First-principles data

Q: What does ωB97X-D3(BJ) give for the gas-phase ligand exchange HfHF3 + SiH4 → HfH2F2 + SiH3F?
A: The reaction entropy at 298 K and 1 bar is 14.8 J/(mol K) and the zero-point contribution to the reaction enthalpy is 0.1 kJ/mol.

Q: What does ωB97X-D3(BJ) give for the gas-phase reaction GeH3NH2 + NH3 → GeH2(NH2)2 + H2?
A: The reaction entropy at 298 K and 1 bar is -29.6 J/(mol K) and the zero-point contribution to the reaction enthalpy is -14.6 kJ/mol.

Task: estimate the ωB97X-D3(BJ) result for the gas-phase reaction InCl3 + CH3SH → In(CH3S)Cl2 + HCl.
Answer: reaction entropy at 298 K and 1 bar -7.1 J/(mol K) and zero-point contribution to the reaction enthalpy -3.7 kJ/mol

Task: estimate the ωB97X-D3(BJ) result for the gas-phase abstraction Ir(EtCp)(CO)2 + O → Ir(cyclo[C(CHCH3)CHCHCHCH])(CO)2 + OH.
Answer: reaction entropy at 298 K and 1 bar 38.4 J/(mol K) and zero-point contribution to the reaction enthalpy -15.6 kJ/mol

Task: estimate the ωB97X-D3(BJ) result for the gas-phase reaction Ta(NH2)Br4 + NH3 → Ta(NH2)2Br3 + HBr.
Answer: reaction entropy at 298 K and 1 bar 3.3 J/(mol K) and zero-point contribution to the reaction enthalpy -10.5 kJ/mol

Q: What does ωB97X-D3(BJ) give for the gas-phase reaction Rh(OH)Cl2 + H2O → Rh(OH)2Cl + HCl (remark: a ground state's spin is unsure)?
A: The reaction entropy at 298 K and 1 bar is -11.8 J/(mol K) and the zero-point contribution to the reaction enthalpy is -3.6 kJ/mol.

Task: estimate the ωB97X-D3(BJ) result for the gas-phase reaction TiFI3 + HI → TiI4 + HF.
Answer: reaction entropy at 298 K and 1 bar -23.6 J/(mol K) and zero-point contribution to the reaction enthalpy 6.1 kJ/mol

Task: estimate the ωB97X-D3(BJ) result for the gas-phase insertion Pt(CH3)2(cod) + SiHCl → Pt(SiHClCH3)(CH3)(cod) (cod: 1,5-cyclooctadiene).
Answer: reaction entropy at 298 K and 1 bar -169.8 J/(mol K) and zero-point contribution to the reaction enthalpy 10.5 kJ/mol

Q: What does ωB97X-D3(BJ) give for the O-transfer channel of the gas-phase Rh(CH2CHCH2)(CO)2 + N2O reaction leading to RhO(CH2CHCH2)(CO)2 + N2 (remark: a species has a lower, rearranged form)?
A: The reaction entropy at 298 K and 1 bar is 4.6 J/(mol K) and the zero-point contribution to the reaction enthalpy is -8.1 kJ/mol.

Task: estimate the ωB97X-D3(BJ) result for the gas-phase protolysis AlH(CH3)F + HF → AlHF2 + CH4.
Answer: reaction entropy at 298 K and 1 bar -15.9 J/(mol K) and zero-point contribution to the reaction enthalpy 6.8 kJ/mol

Task: estimate the ωB97X-D3(BJ) result for the gas-phase silylation IrCl(CO)3 + SiHCl3 → Ir(SiCl3)(CO)3 + HCl.
Answer: reaction entropy at 298 K and 1 bar -21.3 J/(mol K) and zero-point contribution to the reaction enthalpy -7.1 kJ/mol

Task: estimate the ωB97X-D3(BJ) result for the gas-phase reaction MoH2Cp2 + Si(OOH)(OSiH3)3 → MoH(OOSi(OSiH3)3)Cp2 + H2 (second reactant: a molecular model of a hydroperoxide; surface modeled: silica).
Answer: reaction entropy at 298 K and 1 bar -94.5 J/(mol K) and zero-point contribution to the reaction enthalpy -16.7 kJ/mol